Computed values

crystal & symmetry & system & method & remark & result & measured \\
\hline
Au₂Ag₃ & I4/mmm, no. 139 & - & EAM (force field) & without LO-TO splitting & highest phonon wavenumber at q = 0 (without LO–TO splitting) 156 1/cm & - \\
Cd₂Ga₂O₅ & R3m, no. 160 & - & mTASK & - & computed smallest direct gap 1.238 eV & - \\
Zr₂CdAl & P4/mmm, no. 123 & - & SevenNet-l3i5 (machine-learned potential) & - & lowest zone-center optical phonon frequency (negative if imaginary) 82.38 1/cm & - \\
CaZn₂O₃ & Immm, no. 71 & at 15 GPa & hybrid DFT (HSE06) & - & computed smallest direct gap 4.028 eV & - \\
MnHg₃Se₄ & P4̄3m, no. 215 & FM ordering & DFT (PBEsol) & - & electronic density of states near the Fermi level (within about 0.4 eV) 0.089 states/eV per atom; electron spin polarization in an energy window around EF 55.80 %; largest local magnetic moment (spin contribution) 4.140 μB & - \\
In₂O₂Te & I4/mmm, no. 139 & at the lattice parameters of Bi₂O₂Te & DFT (PBEsol) & - & electronic density of states near the Fermi level (within about 0.2 eV) 0.433 states/eV per atom; C11 77.78 GPa; C12 68.25 GPa; C13 8.04 GPa; C33 29.70 GPa; C44 -49.10 GPa & - \\
SrPbBi2 & P4/mmm & - & TM & - & ΔHf -0.49 eV/atom & - \\
ordered Hf₀.₇₅Zr₀.₂₅S₁.₅Se₀.₅ & C2/m, no. 12 & - & r2SCAN+rVV10 & doubtful & effective mass of electrons 0.64 m₀ & - \\
C₈H₁₈N₂S₄ & C2/m, no. 12 & - & r2SCAN+rVV10 & - & effective mass of electrons 1.60 m₀ & - \\
MgTi₂C & R3̄m, no. 166 & - & DFT (PBEsol) & - & volume 15.0 Å³/atom & - \\
WGe2 & I4/mmm & +3.6% biaxial strain in the (001) plane & DFT (r2SCAN) & - & computed band-gap energy 0.00 eV & - \\
Ti₆PdSe₂ & P6̄2m, no. 189 & - & PET-OMat-S (machine-learned potential) & - & volume 16.4 Å³/atom & - \\
TiMn4Mo & F-43m & - & DFT (PBEsol) & - & bulk modulus B 270 GPa & - \\
post-perovskite Ga₂O₃ & - & - & evGW0@r2SCAN & - & computed smallest direct gap 3.539 eV & Ga2O3 (β, C2/m): smallest direct gap 4.9 eV (ARPES) \\
monoclinic CoGe & C2/m & - & optPBE-vdW & - & electronic density of states near the Fermi level (within about 0.2 eV) 0.575 states/eV per atom & - \\
ZrTaMo₄ & Cmmm, no. 65 & - & DFT (PBEsol) & - & volume 16.5 Å³/atom & - \\